{"compound": "Cs2Pb2Cl3Br3", "space_group": "Pmm2", "method": "optB88-vdW", "remark": "doubtful: it includes the strain energy of another functional's geometry", "formation energy per atom [eV atom⁻¹]": -1.69}